First-principles data

Li4ZnN2 (R-3m)
functional: r²SCAN
net spin moment: 0.00 μB/atom

BaNd2NiO5 (Immm)
functional: r2SCAN+U
formation energy per atom: -3.00 eV per atom

MgAl2 (I41/amd)
functional: r²SCAN
formation energy per atom: 0.02 eV per atom

HgGaSbTe (R3m)
functional: r2SCAN+rVV10
modulus of elasticity in shear: 22 GPa
Young's modulus E: 58 GPa

Sr3MnTiO7 (I4mm), (101) facet
functional: r²SCAN
surface energy: 1.34 J m⁻²

Sr4LaO(BO3)3 (Cm)
functional: the RPA on formation and cohesion (on r2SCAN's orbitals)
energy of formation from the elements within the RPA: -3.19 eV per atom

Ag2HgSiTe2S2 (C2)
functional: r²SCAN
V/N: 26.4 Å3/atom

ZnGaAsS (Pmn21)
functional: r2SCAN+rVV10, harmonic
lowest Γ-point optical phonon frequency (r2SCAN, negative if imaginary): 75 1/cm
highest Γ-point phonon frequency without LO-TO splitting (r2SCAN): 323 1/cm
lowest cell-doubling phonon frequency (r2SCAN, negative if imaginary): 40 1/cm
frequency of the most unstable phonon mode from r2SCAN (negative, or 0 if all modes are stable): 0 1/cm
maximum phonon frequency (r2SCAN): 341 1/cm
r2SCAN phonon frequency averaged over all modes: 197 1/cm